A (10-11) slab of PdAu2 (#166) (6.1 Å film) was studied in r2SCAN+SOC, where its work function equals 5.08 eV.
Within HSE, a (010) slab of NbRuP (#62) (3.7 Å film) is found to have a work function of 4.49 eV.
The (110) surface of NbRhAu (I4mm) (7.1 Å film) was studied in HISS, where its work function equals 4.95 eV.
Within optB88-vdW, a (10-10) slab of RuIr3 (#194) (9.4 Å film) is found to have a work function of 5.25 eV.
Within vdW-DF, a (010) slab of Nb5Ge (#65) (6.8 Å film) is found to have a work function of 4.30 eV.
Within BLYP, a thin (10-10)-oriented layer of Hf2Mn3Fe (about 12 Å thick (on the ordered crystal's own axes), with Ti for the outermost Mn) is found to have a work function of 2.78 eV.
Within GGA-PBEsol, a (010) slab of NiAu5In4 (#12) (8.0 Å film) is found to have a work function of 4.37 eV.
Within HSE, a (10-10) slab of LuAuIn (#189) (6.7 Å film) is found to have a work function of 3.80 eV.